Computed values

Crystal & Symmetry & System & Functional & Remark & Result \\
\hline
gas-phase reaction Pt(C2H4)(CO)3 → Pt(CO)3 + C2H4 & - & - & a collision-limit estimate on CCSD(T)//PBE0-D3(BJ) & not checked against measurements; at the collision or kT/h limit & log10 of an upper bound on the high-pressure rate constant in s⁻¹ at 200 °C 13.0 \\
gas-phase reaction Mo(OtBu)6 + H2O → Mo(OH)(OtBu)5 + tBuOH & - & - & r2SCAN-D4//PBE0-D3(BJ) & not checked against measurements; the barrier from the reactants' complex may be much higher & single-step enthalpy barrier at 298 K from separated reactants 144.5 kJ mol⁻¹ \\
CH₃CH₂C(O)CHCCHCH* → CH₃CH₂C(O)CHCCHC* + H* on Ir(211) & - & - & rev-vdW-DF2 & - & C-H bond length in the transition state (breaking bond) 1.47 Å; magnitude of the imaginary frequency at the transition state in the rigid-slab approximation 796 cm^-1; q$_{ads}$(TS), net Bader charge -0.82 e; ΔE$_{ZPE}$‡ for the forward reaction -0.21 eV \\
beta-Si3N4 & P63/m & N on Si's site, charge -3, atom: N with 2 Si at 1.61 Å, 1.9 Å from the defect & HSE06 ΔSCF on r2SCAN geometries & such values missed their lab check & N 1s BE shift referenced to the same crystallographic site in the pristine host -4.16 eV; N 1s core-level binding energy shift relative to the average over N sites in the perfect crystal -4.06 eV \\
2H-tungsten disulfide & #194 & Cu interstitial defect, in the growth that favours it most, with chemical potentials relative to the elements of 0 eV for Cu & r2SCAN+rVV10 with HSE06 band edges & a lower state may be missing; not checked against measurements & E$_{form}$ at the VBM (q = +1) 0.47 eV; E$_{form}$ at the VBM (q = -1) 3.91 eV; defect formation enthalpy with the Fermi energy at midgap 1.26 eV \\
non-crystalline In-Ga oxide of metal composition In:Ga = 1:1 & - & Ga atom (with a share of the trapped electrons; neighbours O at 1.86, 1.88 and 1.89 Å; nearest metal Ga at 2.45 Å; 1.58 Å from the defect) at an O vacancy (charge 0; the missing O was bonded to 1 In and 2 Ga; nearest metals Ga at 1.4 Å, Ga at 1.6 Å, In at 2.6 Å, In at 3.8 Å and In at 3.9 Å) & r2SCAN ΔSCF & not checked against measurements; a learned potential made the glass & ΔE$_B$(Ga 2p) with respect to the pristine-film Ga average -0.45 eV \\
TiN (100), bare & - & reaction Ru(EtCp)2 → C14H17Ru* + H* (by C-H scission, on the surface's metal atoms; Ru(EtCp)2 = bis(ethylcyclopentadienyl)ruthenium) at a full inhibitor layer of hexamethyldisilazane (bound by SiMe3(NHSiMe3) → Si2C6H18N* + ½ H2; 1.7 per nm²), 1.78 nm² cell & optB88-vdW//r2SCAN+rVV10 & not checked against measurements; its electronic state is in doubt & TS energy relative to separated reactants 1.24 eV; E$_{TS}$ − E$_{IS}$, with the adsorbed state as initial state (IS) 2.49 eV; ΔE‡ shift of the TS level by the inhibitor (inhibited − uninhibited, best site on each) 1.03 eV; reaction energy to the adsorbed products, relative to the separated reactants 0.60 eV \\
dissociative electron capture by gaseous MgCl(OH) to give Mg(OH)⁻ and atomic chlorine & - & - & PBE0-D3(BJ)//ωB97X-D3(BJ) & not checked against measurements & reaction threshold energy from thermochemistry at 0 K 3.56 eV \\
α-cristobalite SiO2(101) with 4.9 F per nm² & - & etch step (*O)2SiF2 + H(g) → (*O)SiHF2 + *O• (H• breaking the Si-O back bond, from the Si side; once the site has reacted with 1 HF), 1.63 nm² cell & HSE06-D3(BJ)//r2SCAN+rVV10 with a ωB97M-V cluster correction & r2SCAN+rVV10 missed its lab check on barriers; semilocal DFT tends to lower or remove radicals' barriers & forward activation barrier starting from the adsorbed reactant 2.68 eV; TS energy relative to separated reactants 2.67 eV; reverse activation barrier relative to an intermediate 0.87 eV; overall activation barrier (maximum energy increase from any state to a subsequent one) 2.82 eV \\
p(2×2) asymmetric-dimer reconstruction of clean Si(100) & - & C atom (in C6H15O3Si; bonded to H, O and C, and to Si of the surface) of reacted Si(OEt)4 (split into C6H15O3Si (on Si) and C2H5O (on Si)), coverage 0.85 per nm² & PBEsol ΔSCF on r2SCAN+rVV10 geometries & not checked against measurements; other products may be lower & core-level C 1s binding-energy shift (relative to C bonded to 2 H, O and C in gaseous Si(OEt)4) -0.82 eV \\
hydrogenated amorphous carbon (a-C:H, 36 at.% H, C$_{96}$H$_{54}$ cell) & - & one NH3 molecule, at one cell's bottleneck, in a ring of 27 C atoms, centred 1.45 Å from the nearest atom of the undisturbed glass, closest contact H to H 1.68 Å, at the transition state & r2SCAN+rVV10 & the glass is a bond-switching model; for the intact gas, which may also react with the glass & harmonic wavenumber ν̃ of the 7th highest guest mode in a rigid glass matrix 480 cm^-1; harmonic wavenumber ν̃ of the 8th highest guest mode in a rigid glass matrix 410 cm^-1; harmonic wavenumber ν̃ of the 9th highest guest mode in a rigid glass matrix 360 cm^-1; harmonic wavenumber ν̃ of the 10th highest guest mode in a rigid glass matrix 320 cm^-1; harmonic wavenumber ν̃ of the 11th highest guest mode in a rigid glass matrix 270 cm^-1 \\
H$_3$PO$_4$ attack on a Ga(OH)$_2$(H$_2$O)-AsH$_2$ cluster representing GaAs with Ga–As bond rupture in aqueous medium & - & 2 further explicit waters, etchant at 1 mol/L, a path on which the metal first binds the new group & ωB97M-V/SMD//B3LYP-D4 & this method missed its lab check; includes the metal's uptake of water; the metal may hold too few waters & free energy of the pre-reaction complex with respect to the isolated reactants at 25 °C -21.5 kJ mol⁻¹; Gibbs free energy of the first transition state (Ga-O bond formation) relative to the separated reactants at 25 °C 10.6 kJ mol⁻¹; G(first intermediate) − G(separated reactants) at 25 °C (intermediate with the bond intact and a new non-water group on the metal) -33.3 kJ mol⁻¹; relative Gibbs energy of TS2 (2 H transfers, 25 °C, separated reactants = 0) 36.7 kJ mol⁻¹; G(INT2) − G(separated reactants) at 25 °C (bond intact, new non-aqua ligand on the metal) -10.8 kJ mol⁻¹; Gibbs free energy change from the separated reactants to the product complex at 25 °C -15.7 kJ mol⁻¹ \\
MeSH adsorbed on bare Ge(100), with buckled dimers (p(2×2)) & - & coverage 0.78 per nm², intact & RPBE-D3//r2SCAN+rVV10 & the same calculation in r2SCAN+rVV10 missed its lab check & adsorption energy (negative if bound) -0.81 eV \\
gas-phase dissociation C2F5Cl⁻ (much stretched) → C2F5 + Cl⁻ & - & parent molecule: chloropentafluoroethane & ωB97M-V//ωB97X-D3(BJ) & not checked against measurements & dissociation energy (T = 0 K) 0.68 eV \\
gas-phase reaction Zr(N(CH3)2)4 → Zr(N(CH3)2)3 + N(CH3)2 & - & - & a collision-limit estimate on PBE0-D3(BJ) with Lindemann falloff & not checked against measurements & log10 of the upper limit to the rate constant in s⁻¹ at 300 °C in 100 Pa of N$_2$ -13.1 \\
gaseous Li(OAc) & - & name: (acetato)lithium & binary-encounter-Bethe (BEB) theory on Hartree-Fock orbitals with an ωB97M-V threshold & not checked against measurements & ionization rate constant K$_{iz}$ for Maxwellian electrons at T$_e$ = 2 eV 1.4e-16 m³/s; ionization rate constant K$_{iz}$ for Maxwellian electrons at T$_e$ = 3 eV 1.3e-15 m³/s; ionization rate constant K$_{iz}$ for Maxwellian electrons at T$_e$ = 5 eV 9.2e-15 m³/s; ionization rate constant K$_{iz}$ for Maxwellian electrons at T$_e$ = 10 eV 5.2e-14 m³/s \\